{"compound": "zinc-blende SiGe", "system": "interstitial Zn, chemically ordered alloy, most stable configuration at every charge state", "method": "HSE06 hybrid DFT", "remark": "not checked against measurements", "isotropic elastic dipole in charge state +1 with the Fermi level at the VBM (positive for lattice expansion) [eV]": 7.4}